DFT results

We ran r2SCAN on r2SCAN+rVV10 geometries on the O-site N dopant at a head-to-tail 90° domain wall on the (101) plane of tetragonal PbTiO₃ (defect at (0, 0.5, 0.5) in the nonpolar prototype cell, charge -1, areal density on the wall of 1 per 89 Å²) (remark: not checked against measurements; a lower bound) and found that its barrier for the same area of wall without the defect is 0.047 eV.

We ran HSE06 on r2SCAN+rVV10 geometries on Zr substituting for Zn at the 180° domain wall on (213̄0) in wurtzite ZnO (IDB* inversion domain boundary, kinks every 2½ unit cells, wall step by motion of these kinks, defect charge +2, 1 defect per 89 Å² of wall) (remark: not checked against measurements) and found that its barrier for the same area of wall without the defect is 0.486 eV.